Calculated properties

With DFT-HSE06, we obtain for BaPbZr2O6 (space group R3) a calculated min. direct gap of 5.06 eV.
Calculations on NiNb2N4 (space group P-1) with DFT-r2SCAN yield a volume of 12.0 A^3/atom.
Calculations on Mg₃RhO₆ (space group No. 206) with DFT-r2SCAN yield a crystallographic density D_x of 4.28 g/cc, an E_compound − E_competing phases of 138 meV atom⁻¹ and a cohesive energy (E_coh) of 4.70 eV atom⁻¹.
Calculations on NiSn2O5 (space group Cmcm) with r2SCAN+U+rVV10 yield a net spin moment of 0.00 μB per atom.
With r2SCAN+rVV10, we obtain for GdHBr (space group No. 166) a net spin moment of 0.00 μB per atom.
Calculations on Na₂CrCl₄ (space group No. 14) with r2SCAN+U yield a shear modulus of elasticity of 13 GPa and a Young's modulus E of 33 GPa.
Calculations on BaAuGaSe₃ (space group No. 129) with DFT-r2SCAN yield a crystallographic density D_x of 6.32 g/cc, an E_compound − E_competing phases of 196 meV atom⁻¹, a cohesive energy (E_coh) of 3.62 eV atom⁻¹ and a D(E_F) of 0.20 per eV per atom.
Calculations on CaMo (space group No. 63) with DFT-r2SCAN yield a net spin moment of 0.01 μB per atom.